crystal	system	theory	remark	isotropic ¹³⁹La hyperfine coupling a [MHz]	axial ¹³⁹La hyperfine coupling b (A∥ = a + 2b) [MHz]
hexagonal lanthanum(III) oxide	Hf_La–V_La complex, charge -1, spin 1/2, about C1 symmetry, nucleus: La with 7 O at 2.38 to 2.79 Å, 2.57 Å from the atom with the most spin	r2SCAN on HSE06 geometries	this charge is never the stable one; not fully relaxed; the isotropic part lacks core polarization	-12.2	1.41